Crystal; System; Theory; Remark; Result
amorphous SiO2 with 4.1 OH per nm²; etch step (*O)3Si(OH) + HF(g) + NH3(g) → (*O)3SiF + H2O(g) + NH3(g) (HF replacing OH, with NH3 as the proton's relay), at a site where one Si atom starts bonded to O at 1.60, O at 1.63, O at 1.64, O at 1.64 Å, 1.45 nm² cell; transition-state theory on HSE06-D3(BJ)//r2SCAN+rVV10; "r2SCAN+rVV10 missed its lab check on barriers; a higher saddle may lie on the way; one patch of a glass that a learned potential made; one site of one small amorphous model; the products lie above the transition state; the surface is metastable, as it has a lower form"; "log10 of the rate constant (s⁻¹) from the adsorbed state at 25 °C -4.2; log10 of the rate constant (s⁻¹) from the adsorbed state at 250 °C 3.0; log10 of the rate constant (s⁻¹) from the adsorbed state at 600 °C 6.9"
otherwise clean pseudomorphic Si0.5Ge0.5(001)-2×1 on Si (−2.0% in-plane strain); "reaction SiH2Cl* → SiH2* + Cl* (decomposition of an adsorbed fragment; the group's Cl moves to a surface Si atom that is three or more bonds from its site, and its Si atom bonds to a surface Ge atom that is two bonds from its site) at the two atoms of one dimer (Si-SiH2Cl and Si-Cl), 2.36 nm² cell"; transition-state theory on rev-vdW-DF2//r2SCAN+rVV10; "r2SCAN+rVV10 missed its lab check on barriers; a state with two lone dangling bonds may have a lower, spin-polarized form; one random arrangement of the alloy; the reference surface relaxed to a lower form"; "log10(k/s⁻¹) at 400 °C 5.7; log10(k/s⁻¹) at 600 °C 7.1; log10(k/s⁻¹) at 800 °C 8.0; log10(k/s⁻¹) at 1000 °C 8.6"
Si(111) with one H bonded to every outermost Si atom; etch step (*Si)3SiH + HF(g) + NH3(g) → (*Si)3SiF + H2(g) + NH3(g) (HF replacing H, with NH3 as the proton's relay), 1.15 nm² cell; transition-state theory on rev-vdW-DF2//r2SCAN+rVV10; r2SCAN+rVV10 missed its lab check on barriers; "log10 of the rate constant (s⁻¹) from the adsorbed state at 25 °C -1.2; log10 of the rate constant (s⁻¹) from the adsorbed state at 250 °C 3.9; log10 of the rate constant (s⁻¹) from the adsorbed state at 600 °C 6.6"
amorphous Si3N4 with NH2 and NH surface densities of 4.3 and 4.3 nm⁻²; etch step (*N)3Si(NH2) + HF(g) + H2O(g) → (*N)2SiF(NH2) + *NH + H2O(g) (HF breaking the Si-N back bond, with H2O as the proton's relay), at the Si that starts bonded to N at 1.72, N at 1.75, N at 1.77 and N at 1.77 Å, whose 1.77 Å bond breaks, 1.16 nm² cell; transition-state theory on r2SCAN+rVV10; "this method missed its lab check on barriers; a lower path may exist; its edge-sharing tetrahedra may be unusually reactive; one patch of a glass that a learned potential made; one site of one small amorphous model; the surface is metastable, as it has a lower form"; "log10 of the rate constant in s⁻¹ for reaction from the adsorbed state at 25 °C -15.7; log10 of the rate constant in s⁻¹ for reaction from the adsorbed state at 250 °C -3.2; log10 of the rate constant in s⁻¹ for reaction from the adsorbed state at 600 °C 3.5"
4H-SiC(000-1) with all other sites capped by H; "reaction BH2* → BH* + H* (decomposition of an adsorbed fragment; the group's H moves to a surface C atom that is two bonds from its site) at two neighbouring top atoms (C-BH2 and bare C), 0.98 nm² cell"; transition-state theory on ωB97M-V//r2SCAN+rVV10 with a CCSD(T) cluster correction; r2SCAN+rVV10 missed its lab check on barriers; "log10(k/s⁻¹) at 1100 °C 8.6; log10(k/s⁻¹) at 1350 °C 9.3; log10(k/s⁻¹) at 1600 °C 9.8"
OH-terminated α-Al2O3(0001) with a bridging-OH coverage of 15.3 per nm²; "reaction O-H* + O-ZrCl3* → (O)2ZrCl2* + HCl (later ligand exchange; following O-H* + ZrCl4 → O-ZrCl3* + HCl; the grafted Zr is bonded to one O and two OH of the surface), 1.37 nm² cell"; transition-state theory on rev-vdW-DF2//r2SCAN+rVV10; "r2SCAN+rVV10 missed its lab check on barriers; other bonds change too; the products lie above the transition state"; "log10(k/s⁻¹) at 100 °C -5.8; log10(k/s⁻¹) at 200 °C -1.8; log10(k/s⁻¹) at 300 °C 0.9; log10(k/s⁻¹) at 400 °C 2.7"
monoclinic HfO2(-111) ALD starting surface with 2.3 terminal hydroxyls and 2.3 bridging hydroxyls (OH) per nm²; "reaction (O)2Hf(NMe2)2* + H2O → (O)2Hf(NMe2)(OH)* + HNMe2 (co-reactant's ligand exchange; following O-H* + Hf(NMe2)4 → O-Hf(NMe2)3* + HNMe2 and then O-H* + O-Hf(NMe2)3* → (O)2Hf(NMe2)2* + HNMe2; the grafted Hf is bonded to four O of the surface), 1.31 nm² cell"; transition-state theory on HSE06-D3(BJ)//r2SCAN+rVV10; "r2SCAN+rVV10 missed its lab check on barriers; the barrier may be largely the molecule's release from another site; the products lie above the transition state"; "log10 of the rate constant in s⁻¹ from the adsorbed state at 100 °C 2.6; log10 of the rate constant in s⁻¹ from the adsorbed state at 200 °C 4.8; log10 of the rate constant in s⁻¹ from the adsorbed state at 300 °C 6.2; log10 of the rate constant in s⁻¹ from the adsorbed state at 400 °C 7.2"
pristine Mo(110) surface; "reaction Et* → CH2=CH2* + H* (ligand's decomposition on a metal; following C2H6 → Et* + H), 1.12 nm² cell"; transition-state theory on rev-vdW-DF2//r2SCAN+rVV10; -; "log10(k/s⁻¹) at 100 °C 10.6; log10(k/s⁻¹) at 200 °C 11.1; log10(k/s⁻¹) at 300 °C 11.5; log10(k/s⁻¹) at 400 °C 11.8"
Ru(0001) with a terrace F density of 1.0 per nm²; etch step *RuOF2 + *F → RuOF3(g) (the Ru is an adatom, and takes F from the terrace), 1.01 nm² cell; transition-state theory on rev-vdW-DF2//r2SCAN+rVV10; "not checked against measurements; a structure isn't fully relaxed; its electronic state is in doubt; the products lie above the transition state"; "log10(k/s⁻¹) for barrier crossing at 25 °C 2.7; log10(k/s⁻¹) for barrier crossing at 250 °C 6.8; log10(k/s⁻¹) for barrier crossing at 600 °C 9.0"
hydroxylated monoclinic ZrO2(001), with 7.5 bridging OH per nm²; reaction O-H* + HfCp(NMe2)3 → O-Hf(C5H5)(NMe2)2* + HNMe2 (first ligand exchange), 1.07 nm² cell; transition-state theory on rev-vdW-DF2//r2SCAN+rVV10; "r2SCAN+rVV10 missed its lab check on barriers; crowded by its periodic images"; "log10 of the rate constant (s⁻¹) for reaction from the adsorbed state at 100 °C 10.7; log10 of the rate constant (s⁻¹) for reaction from the adsorbed state at 200 °C 10.9; log10 of the rate constant (s⁻¹) for reaction from the adsorbed state at 300 °C 11.1; log10 of the rate constant (s⁻¹) for reaction from the adsorbed state at 400 °C 11.2"
H-terminated GaN(0001) apart from the reaction site; reaction CH3* + H* → CH4(g) (recombinative desorption) at two neighbouring top atoms (Ga-CH3 and Ga-H), H on three top atoms in four, 1.05 nm² cell; transition-state theory on r2SCAN+rVV10; this method missed its lab check on barriers; "log10(k/s⁻¹) at 700 °C 0.1; log10(k/s⁻¹) at 900 °C 2.3; log10(k/s⁻¹) at 1100 °C 3.9"